Compound  Space group  Case  Theory  Remark  Result
cobalt monosilicide  P2$_{1}$3, cubic  diffusion of interstitial O, at the highest saddle for diffusion in three dimensions, O next to 2 Si and 1 Co  DFT (r2SCAN)  -  lower O vibrational frequency ħω normal to the jump path in a rigid host lattice 59 meV; energy ħω of the higher of the two O modes transverse to the diffusion path (frozen lattice) 96 meV
moly disilicide  I4/mmm, tetragonal  germanium on the silicon sublattice at the (110) stacking fault, with a shift of 1/4[1-11]  PBEsol on r2SCAN geometries  not checked against measurements  segregation energy at the site closest to the fault plane (negative = bound) 0.051 eV; minimum segregation energy among sites near the fault, negative if attractive -0.003 eV
hydroxylated α-Al2O3(0001), with 15.3 bridging OH per nm²  -  F atom (bonded to 2 Al of the surface) of reacted SnF4 (split into F3HOSn (with OH from the slab, on O) and F (on Al)), coverage 0.73 per nm²  HSE06 ΔSCF on r2SCAN+rVV10 geometries  not checked against measurements; other products may be lower  F 1s core-level shift (CLS) from the line of F bound to Sn in gas-phase SnF$_{4}$ -3.57 eV
thermal ALD of molybdenum films on Mo(110) from Mo(C$_{6}$H$_{6}$)$_{2}$, with N$_{2}$H$_{4}$ as the second reactant  -  doses: 10 Pa for 2 s then 100 Pa for 10 s, with 5 s purges  a mean-field microkinetic model on rev-vdW-DF2 (worse than guessing on published processes)  this model missed its lab check; the model has no sink for the precursor's carbon, so any that stays limits growth; saturation is unsure, as dense layers rebuild the surface; no growth of Mo, with solid MoN favoured; that may be false, as this functional puts deposition too far uphill  net GPC (Mo, 200 °C) 0.00 atoms/nm²
InGaZnO$_{4}$ in the amorphous state  -  O atom (bonded to 1 In and 3 Zn; 3.15 Å from the defect) at interstitial H (charge -1; as H on metal; nearest metals Zn at 1.7 Å, Zn at 1.7 Å, Ga at 2.8 Å, Zn at 3.4 Å and Ga at 3.5 Å)  DFT (r2SCAN)  not checked against measurements; a learned potential made the glass; usually not the lowest form at this charge; includes a lasting rearrangement of the glass; without the cell's charged background, about 0.2 eV higher per unit of positive charge; with the core hole its sign may differ  initial-state O 1s core-level binding energy shift relative to the O average in the defect-free film -0.13 eV; defect-induced initial-state shift in the O 1s binding energy of the same atom 0.19 eV
one O2 molecule on free-standing graphene with a six-atom hole (one ring) whose 6 rim atoms are replaced by N  -  -  r2SCAN+rVV10  r2SCAN+rVV10 missed its lab check on the few such cases measured; one such state, which may not be the lowest  energy relative to the free gas (dissociated and chemisorbed) 0.101 eV
interstitial O at the asymmetric 35.4° grain boundary (1 -4 1)/(-11 -4 5) (Σ27) in fcc Rh  -  site ranked 104 of 146 from the most stable by a learned potential, 1.09 solute atoms per nm²  DFT (r2SCAN)  -  smallest distance between an oxygen atom and any rhodium atom 1.97 Å; Bader charge on the oxygen solute -0.87 e; oxygen solute atomic volume from Voronoi tessellation 11.2 Å³
wurtzite GaN alloyed with Ca and Nb at 16.7% and 8.33% of the cation sites, respectively  -  stress-free, one quasi-random Ga36Ca8Nb4N48 cell, single domain  DFT (r2SCAN)  not checked against measurements  C$_{11}$ 259 GPa; C$_{12}$ 119 GPa; C$_{13}$ 103 GPa; C$_{33}$ 249 GPa; C$_{44}$ 67 GPa
an N vacancy near the interface of Si3N4 on the polar faces of GaN  -  1.2 Å into the amorphous Si3N4 from interface 1, the Ga face, (0001), of GaN against Si3N4, total charge +2, reaction: H in the N vacancy → the vacancy + H on a nearby anion  DFT (r2SCAN)  one path at one site in one model; a higher saddle may be missing; more than one step, with one saddle converged; the products have a lower arrangement; only H's modes are counted, with one too many at the saddle; not checked against measurements  zero-point vibrational energy (ZPVE) correction to the forward barrier height, with H 0.069 eV; zero-point energy contribution to the forward reaction barrier for deuterium 0.049 eV; zero-point energy correction to the reverse barrier for hydrogen -0.027 eV; ZPVE correction to the reverse reaction barrier with D -0.019 eV; zero-point energy contribution to ΔE of reaction, with hydrogen 0.096 eV; ZPE correction to ΔE$_{rxn}$ with D in place of H 0.068 eV
gas-phase reaction CH3CH2SH + Si(CH3)(OSiH3)3 → CH4 + Si(OSiH3)3(SCH2CH3)  -  second reactant: a molecular model of a methyl; surface modeled: a low-k organosilicate  transition-state theory with Eckart tunneling on PBE0-D3(BJ)//ωB97X-D3(BJ)  not checked against measurements  log10(k$_{∞}$/cm³ molecule⁻¹ s⁻¹) at 100 °C -45.5; log10(k$_{∞}$/cm³ molecule⁻¹ s⁻¹) at 200 °C -39.4; log10(k$_{∞}$/cm³ molecule⁻¹ s⁻¹) at 300 °C -35.3; log10(k$_{∞}$/cm³ molecule⁻¹ s⁻¹) at 400 °C -32.4
Al$_{3}$Ir  P6$_{3}$/mmc, hexagonal  Ir randomly substituted for Al, 6.2 per 100 lattice sites, or 8% of the Al sites  DFT-PBEsol  the perfect host distorts too; many defects may have changed form on relaxing  smallest nearest-neighbour separation between iridium atoms 2.56 Å; d$_{min}$(Ir–Al) 2.33 Å; smallest nearest-neighbour separation between aluminum atoms 2.54 Å
O-precovered Ru(0001) (0.25 ML, hcp sites, 2×2)  -  surface O atom (bonded to 2 Ru, and to C of the adsorbate; 0.6 Å above the adsorbate-free surface's top heavy atom) beside intact adsorbed benzaldehyde, coverage 0.99 per nm²  r2SCAN ΔSCF on r2SCAN+rVV10 geometries  its lab check passed, but had no case like this; a bond of the surface opens  binding energy of the O 1s photoemission line (zero at the Fermi level, calibrated using one measured line) 530.47 eV
α-quartz silicon(IV) oxide  P3$_{2}$21, trigonal  H$_\text{i}$-V$_\text{Si}$ associate, charge +1, spin 1, about C1 symmetry  hybrid DFT (HSE06)  such values missed their lab check; not corrected for spin contamination; values under 150 MHz may be the supercell's  spin-spin dipolar zero-field splitting parameter D 59904 MHz; spin-spin ZFS parameter abs(E$_{SS}$) 46 MHz
W (110), bare  -  reaction AlEt3 → AlEt2* + Et* (AlEt3 = triethylaluminium), 1.13 nm² cell  RPBE//r2SCAN+rVV10  r2SCAN+rVV10 missed its lab check on barriers; a lower path may exist; the saddle may be that of another motion  TS energy relative to separated reactants -0.47 eV; maximum barrier from a local minimum on the reaction path 0.06 eV
gaseous AsOI2  -  name: diiodooxoarsenic  ωB97M-V//ωB97X-D3(BJ)  -  I 5p character of the excess-electron orbital in the relaxed anion 48 %; O 2p character of the excess-electron orbital in the relaxed anion 30 %; As 4p character of the excess-electron orbital in the relaxed anion 11 %; As 4s character of the excess-electron orbital in the relaxed anion 10 %; √⟨r²⟩ of the excess-electron orbital at the anion's equilibrium structure 2.4 Å
gaseous InF2(OH)  -  name: difluoro(hydroxo)indium  binary-encounter-Bethe (BEB) theory on Hartree-Fock orbitals with an ωB97M-V threshold  not checked against measurements  maximum of the total ionization cross section σ$_{ion}$(E) for electron collisions 7.11 Å²; electron energy at the ionization cross section maximum 114 eV
tetragonal (P42/nmc) ZrO2 with La on 12.5% of the cation sites and compensating vacancies on 3.12% of the O sites, with the dopants clustered on neighbouring sites  -  stress-free, Zr28La4O62 cell  DFT-PBEsol  the same calculation in r2SCAN+rVV10 missed its lab check; the polar phase is strongly distorted; the tetragonal cell is distorted, and is tetragonal only on average  energy above the polar orthorhombic phase (Pca2_1) -33.2 meV per formula unit
gaseous Te(SH)2⁺  -  doublet, cation of: bis(sulfanyl)tellurium  ωB97X-D3(BJ)  -  q$_{Hirshfeld}$(Te) 0.58 e; Hirshfeld partial charge on each hydrosulfide ligand 0.21 e; net Hirshfeld spin population at the Te site 0.64; Hirshfeld spin population on each sulfanyl ligand 0.18
MgCl$_{2}$(10-14) facet  -  ligand transfer Cl* + Sn(acac)2 → acac* + SnCl(acac), which hands acac to a top Mg atom (originally bonded to 5 Cl), 1.56 nm² cell  HSE06-D3(BJ)//r2SCAN+rVV10  not checked against measurements  initial-state adsorption energy E$_{ads}$ (negative values indicate binding) -1.79 eV; reaction energy from the separated reactants to the separated products -0.65 eV; reaction energy from the separated reactants to the adsorbed products, before desorption -1.28 eV; desorption energy (E$_{des}$) of the gas-phase product 0.62 eV
reaction of TaCl$_{5}$ with HI to form TaCl$_{4}$I and HCl in the gas phase  -  -  transition-state theory with Eckart tunneling on CCSD(T)//ωB97X-D3(BJ)  the same calculation in ωB97M-V missed its lab check on rates; its basis overbinds saddles with such heavy atoms, so the barrier is probably too low  log10(k$_{∞}$/cm³ molecule⁻¹ s⁻¹) at 100 °C -16.7; log10(k$_{∞}$/cm³ molecule⁻¹ s⁻¹) at 200 °C -15.9; log10(k$_{∞}$/cm³ molecule⁻¹ s⁻¹) at 300 °C -15.4; log10(k$_{∞}$/cm³ molecule⁻¹ s⁻¹) at 400 °C -15.0
RP-phase Sr$_{4}$Ti$_{3}$O$_{10}$  -  (001) film at -1% biaxial strain, space group Cmce, the ideal Ruddlesden-Popper cell's axes a ≤ b, single domain at 0 K and fixed strain  DFT-PBEsol  the same calculation in r2SCAN+rVV10 missed its lab check  Tr(ε$_{static}$)/3 121; zero-frequency dielectric constant for E ⊥ film plane 45.8; zero-frequency relative permittivity along a 159; ε$_{b}$(0) 159; static relative permittivity along the c axis 45.8
Si(111) with every top Si atom bearing a single H  -  etch step (*Si)3SiH + F2(g) → (*Si)2SiHF + *SiF (F2 breaking the Si-Si back bond), 1.15 nm² cell  r2SCAN+rVV10  -  ΔE$_{ZPE}$ for the reaction, from isolated reactants to product 0.08 eV
the gas-phase oxidative addition Ru(C6H6) + SiH4 → RuH(C6H6)(SiH3)  -  -  ωB97X-D3(BJ)  -  Hirshfeld charge on Ru in the product 0.25 e
zinc-blende aluminium arsenide  -  vanadium dopant on an Al site  r2SCAN with HSE06 band edges  this method missed its lab check on levels  ZPL energy for hole capture by the -1 charge state 1.84 eV; lattice relaxation energy for hole capture by the -1 charge state 0.17 eV; mean phonon energy ħω for hole capture at q = -1 33 meV; lower limit on the Huang–Rhys factor for hole capture by a center of charge -1 5.2; classical activation energy for non-radiative capture of a hole by the defect with charge -1 4.02 eV; emission FWHM at 300 K for hole capture in charge state -1 0.24 eV
2×1-reconstructed Si$_{0.5}$Ge$_{0.5}$(100) surface, one F per dimer atom  -  etch step (*Ge)2(*SiF)GeF → the surface without it + GeF2(g) (GeF2 leaving, with its neighbour's F), 1.22 nm² cell  transition-state theory on r2SCAN+rVV10  this method missed its lab check on barriers; for the first to leave a perfect terrace; one random arrangement of the alloy; the products lie above the transition state  log10 of the rate coefficient for barrier crossing in s⁻¹ at 25 °C -52.6; log10 of the rate coefficient for barrier crossing in s⁻¹ at 250 °C -23.7; log10 of the rate coefficient for barrier crossing in s⁻¹ at 600 °C -8.3
hydroxylated β-Ga2O3(010), with 5.8 terminal OH and 5.8 bridging OH per nm²  -  reaction O-H* + ZrCl4 → O-ZrCl3* + HCl (first ligand exchange), 1.37 nm² cell  rev-vdW-DF2//r2SCAN+rVV10  not checked against measurements; other bonds change too  reaction energy from separated reactants to separated products -1.20 eV; reaction energy from separated reactants to adsorbed products, before desorption -1.60 eV; E$_{des}$ of the gaseous product 0.41 eV
strontium titanium trioxide  Pm-3m, cubic  cubic perovskite structure, in shear on (110) along [1-10], other stresses relaxed  DFT (r2SCAN)  in r2SCAN the structure is unstable, or nearly so, even before it's strained  bond distance r_Ti–O (bond with the largest elongation, shear strain 38.5%) 2.502 Å
amorphous oxide of In and Zn in the atomic ratio 1:1  -  In atom (with a share of the trapped electrons; neighbours O at 2.08, 2.15, 2.26 and 2.31 Å; nearest metal In at 2.87 Å; 2.76 Å from the defect) at interstitial H (charge -1; as a hydroxyl; nearest metals Zn at 2.5 Å, Zn at 2.6 Å, Zn at 2.7 Å, In at 2.8 Å and Zn at 3.0 Å)  DFT (r2SCAN)  a learned potential made the glass; it may ionize in a larger cell; metals trap two of the electrons, and in HSE06 such forms are almost never as stable as charge +1; includes a lasting rearrangement of the glass  s-electron gain inside the atomic sphere vs. the same atom with no defect 0.13
Cu2O  Pn-3m  Pt on Cu's site  r2SCAN with HSE06 band edges  not converged with the cell's size; such peaks were too low in GaN  PL peak position for radiative electron capture by the +1 charge state 1.29 eV
molybdenum oxide tribromide  P2$_{1}$/c, monoclinic  -  rev-vdW-DF2  open d shells are described poorly without a U; only collinear orders in a small cell were searched  total magnetic moment per formula unit 0.00 μ_B; maximum on-site magnetic moment 0.72 μ_B
gas-phase dissociative electron attachment e⁻ + SnMe3Br → SnMe3 + Br⁻  -  -  B2GP-PLYP-D3(BJ)//ωB97X-D3(BJ)  not checked against measurements  reaction threshold energy from thermochemistry at 0 K 0.48 eV
amorphous oxide of In and Ga in the atomic ratio 1:5  -  Ga atom (bonded to 4 O; 2.82 Å from the defect) at an O vacancy (charge +2; the missing O was bonded to 1 In and 3 Ga; nearest metals In at 2.0 Å, Ga at 2.2 Å, Ga at 2.4 Å, Ga at 2.8 Å and Ga at 3.3 Å)  DFT (r2SCAN)  such values missed their lab check; a learned potential made the glass; includes a lasting rearrangement of the glass; the sign means little, as η is near 1  ⁷¹Ga NMR quadrupolar coupling parameter C_Q -11.7 MHz; η (EFG) 0.94